Crystal; Space group; System; Method; Remark; Result
bare Rh(111) surface; -; "band of the C-H stretch of CH3 bonded to C (the lower in wavenumber of 2 such; one mode per cell) at the reacting site before the step Et* + H* → C2H6 (earlier: C2H6 dissociates at a bond to H), cell area 1.0 nm²"; DFT (PBEsol); such values missed their lab check in r2SCAN+rVV10; harmonic wavenumber 2462 cm-1
hydrogen interstitial (H_i) in the vicinity of the SiO2–4H-SiC(11-20) interface; -; within amorphous SiO2, 1.8 Å off interface 1, attached to 1 O in charge state q = +1, to 1 O in charge state q = -1; HSE06 hybrid DFT; "one site in one model; a metastable level; the H stays a proton, with its electrons on the stack's own atoms; this method missed its lab check"; "vertical level above valence band of 4H-SiC (charge 0 to -1) 2.23 eV; relaxation energy after the vertical transition (charge 0 to -1) 0.76 eV; vertical level above valence band of 4H-SiC (charge -1 to 0) 0.81 eV; relaxation energy after the vertical transition (charge -1 to 0) 0.66 eV; mass-weighted displacement ΔQ between the charge states (0/-1) 1.6 amu^½ Å"
wurtzite gallium nitride; #186; pair made of a Ca atom occupying a Ga lattice site and a Si atom occupying a Ga lattice site, charge +1, spin 1/2, about C1 symmetry, nucleus: Ga with 4 N at 1.92 to 1.98 Å, 1.98 Å from the atom with the most spin; HSE06 hybrid DFT; -; "quadrupole coupling eQVzz/h of ⁶⁹Ga 25.3 MHz; field-gradient asymmetry η 0.38; net spin on the atom (in its Voronoi cell) -0.005 electrons; net s spin on the atom (in its PAW sphere) -0.005 electrons; net p spin on the atom (in its PAW sphere) -0.011 electrons; net d spin on the atom (in its PAW sphere) 0.009 electrons"
α-cristobalite SiO2(101) with 4.9 single silanols per nm²; -; "reaction O-SbCl2* + Te(SiMe3)2 → O-SbCl(Te(SiMe3))* + SiMe3Cl (ligand swap with a co-reactant; following O-H* + SbCl3 → O-SbCl2* + HCl; the grafted Sb is bonded to one O of the surface), 1.63 nm² cell"; rev-vdW-DF2//r2SCAN+rVV10; not checked against measurements; "adsorption energy before reaction (negative if bound) -0.94 eV; reaction energy (from the separated reactants to the separated products) -0.42 eV; reaction energy (from the separated reactants to the separated products, at the best site found) -0.76 eV; reaction energy (from the separated reactants to the adsorbed products, before desorption) -1.11 eV; desorption energy of the gaseous product 0.69 eV"
W on Hf's site near the interface of amorphous HfO2 on monolayer WSe2; -; 1.8 Å into the amorphous HfO2 from interface 1, at a site bonded to 5 O; HISS; "one site in one model; includes a wider rearrangement of the stack; the same calculation in HSE06 missed its lab check"; "transition level above valence band of monolayer WSe2 (+2/+1) 0.27 eV; transition level above valence band of monolayer WSe2 (+1/0) 1.39 eV"
Ge4SeS3; #2; In atom occupying a Ge lattice site, ordered-alloy cell, site 2i, S coordination number 3, mean interatomic distance to these S atoms 2.44 Å; r2SCAN+rVV10; this charge state isn't settled; Bader charge of the In atom (defect charge +1) 1.19 e
α-alumina; #167; pair made of a C atom occupying an Al lattice site and a Zr atom occupying an Al lattice site, charge -1, spin 1/2, about C1 symmetry, nucleus: C with 1 O at 1.28 Å and 1 Zr at 2.24 Å, part of the defect and with the most spin; DD-PBE0 on HSE06 geometries; this charge is never the stable one; "isotropic ¹³C hyperfine coupling a 196 MHz; axial ¹³C hyperfine coupling b (A∥ = a + 2b) 81.3 MHz; net spin on the atom (in its Voronoi cell) 0.701 electrons"
reaction ZrBr* + H* → Zr* + HBr* on Si-terminated ZrSi2(021) (axes c < a < b); -; -; optB88-vdW//rev-vdW-DF2; "the same calculation in rev-vdW-DF2 missed its lab check; the path's real top is probably higher; probably too high; only an estimate, as no saddle converged; the top lies below the separated reactants or products"; activation barrier from the separately adsorbed reactants 2.58 eV
MgZnO2; Pmc21; interstitial Au, an ordered alloy; r2SCAN meta-GGA; "the spin is unsure; a lower state may be missing"; "unpaired electrons (charge +2) 1; unpaired electrons (charge +1) 0.0; local moment on the Au atom (charge +2, in its PAW sphere) 0.34 μB"
a-In-Ga-O (cation ratio In:Ga = 1:5); -; "O atom (bonded to 1 In and 2 Ga; 2.94 Å from the defect) at interstitial H (charge +1; as a hydroxyl; nearest metals Ga at 2.3 Å, Ga at 2.5 Å, In at 2.8 Å, Ga at 2.8 Å and In at 3.3 Å)"; LAK on r2SCAN geometries; "such values missed their lab check; a learned potential made the glass; includes a lasting rearrangement of the glass"; quadrupole coupling C_Q of ¹⁷O 5.07 MHz
a free-standing (010) film of 6 cation layers cut from antipolar orthorhombic (Pbca) ZrO2; -; indexed on a 10.1 × 5.3 × 5.1 Å cell, with 2 HF taken up on each face per 51 Å² cell; r2SCAN+rVV10; "not checked against measurements; sensitive to the arrangement of H; the k-mesh can miss a band edge"; electron affinity (from the bulk band edge, mean of both faces) 3.46 eV
monoclinic hafnium oxide; -; Cd atom occupying a Hf lattice site, charge -1, spin 1/2, about C1 symmetry, nucleus: O with 3 Hf at 2.13 to 2.20 Å and 1 Cd at 2.35 Å, 2.67 Å from the atom with the most spin; HSE06 hybrid DFT; this charge is never the stable one; "isotropic ¹⁷O hyperfine coupling a -4.53 MHz; axial ¹⁷O hyperfine coupling b (A∥ = a + 2b) -5.42 MHz; quadrupole coupling eQVzz/h of ¹⁷O -0.75 MHz; field-gradient asymmetry η 0.67; net spin on the atom (in its Voronoi cell) 0.029 electrons; net s spin on the atom (in its PAW sphere) 0.001 electrons"